Computed values

* bixbyite In2O3, (W_In–V_In) defect complex, charge 0, on the In site with 6 O at 2.18 Å and the In site with 6 O at 2.13 to 2.23 Å, atom: In with 6 O at 2.09 to 2.45 Å, 3.4 Å from the defect: r2SCAN ΔSCF (remark: such values missed their lab check, which had only other elements) In 3d core-level shift relative to the same site in the perfect crystal 0.34 eV, In 3d binding energy minus its site-averaged value in the defect-free lattice 0.36 eV, In 3d BE shift due to initial-state effects, relative to the same lattice site in the pristine bulk 0.36 eV, screening contribution to the In 3d binding-energy shift with respect to the corresponding site in the pristine crystal -0.02 eV
* clean Cu(111), reaction HfI4 → HfI3* + I* at a full inhibitor layer of ethanol (bound by EtOH → C2H5O* + ½ H2; 4.7 per nm²), supercell area 1.48 nm², p_gas = 10 Pa: transition-state theory on optB88-vdW//r2SCAN+rVV10 (remark: not checked against measurements; a product has no bond to the surface, and might desorb; from a constrained structure, not a true saddle; includes a rearrangement of the surface; the inhibitors move aside, over an unknown barrier; with estimated vibrations) log10 of the rate constant of the reverse reaction in s⁻¹ at 250 °C 3.0
* amorphous Si3N4 surface with 4.3 NH2 nm⁻² and 4.3 NH nm⁻², reaction N-H* + Hf(NMe2)4 → N-Hf(NMe2)3* + HNMe2 (Hf(NMe2)4 = tetrakis(dimethylamido)hafnium) at a full inhibitor layer of dichlorodimethylsilane (bound by SiMe2Cl2 + H* → SiC2H6Cl* + HCl; 2.6 per nm²), less one molecule per cell,, supercell area 1.16 nm², p_gas = 10 Pa: transition-state theory on optB88-vdW//r2SCAN+rVV10 (remark: not checked against measurements; its edge-sharing tetrahedra may be unusually reactive; one patch of a glass that a learned potential made; the slab has a lower form; with estimated vibrations) log10 of the net rate per site in s⁻¹ at 150 °C, ignoring competing reactions -5.5, log10 of the net rate per site in s⁻¹ at 250 °C, ignoring competing reactions -5.6, log10 of the net rate per site in s⁻¹ at 350 °C, ignoring competing reactions -5.7
* amorphous indium gallium zinc oxide with an atomic ratio of In:Ga:Zn = 1:1:4, O atom (neighbours Zn at 1.91 Å (which has 4 O), Zn at 1.99 Å (4 O), Zn at 2.06 Å (4 O), In at 2.17 Å (6 O)), pristine structure from quench run 2, 1 eV line broadening, absolute energy scale set by the measured peak of ZnO: r2SCAN with half a core hole (remark: such values missed their lab check; a learned potential made the glass) O K-edge onset energy (σ = 0.25 Mb) 532.20 eV, center of gravity of the O K-edge absorption from 528 to 548 eV 538.69 eV, energy position of peak 1 of 4 in the O K-edge X-ray absorption near-edge structure 534.6 eV, O K-edge NEXAFS peak energy (2nd peak out of 4) 536.8 eV, O K-edge XANES peak position (peak 3 of 4) 543.0 eV, energy of the 4th of 4 peaks in the oxygen K-edge X-ray absorption spectrum 546.1 eV